compound & system & method & remark & result \\
\hline
H at the Σ3 (112)[1-10] symmetric tilt grain boundary in fcc Ir & interstitial, 1.38 solute atoms per nm² & LAK + Landauer transport & the same calculation in r2SCAN missed its lab check on pure metals' clean boundaries; may not be converged & specific resistance added to the clean boundary's -0.015 fΩ m²; specific resistance 0.589 fΩ m²; mean electron reflection probability 53.6 %; Landauer conductance per area 0.9103 ×10¹⁵ S/m² \\
CoSi$_2$ growth by thermal ALD on mixed Co/Si-terminated CoSi$_2$(110) with the pulse sequence Co(C5H5)(CO)2–SiHCl$_3$–H$_2$ & doses: 10 Pa for 2 s then 100 Pa for 10 s then 100 Pa for 10 s, with 5 s purges & a mean-field microkinetic model on RPBE//rev-vdW-DF2 (worse than guessing on published processes) & this model missed its lab check; the precursor already loosens a ligand as it lands; the model has no sink for the precursor's carbon, so any that stays limits growth; no growth of CoSi2, with solid C favoured; that may be false, as this functional puts deposition too far uphill & net Co growth per cycle (200 °C) 0.071 atoms/nm²; net Si growth per cycle (200 °C) 0.00 atoms/nm² \\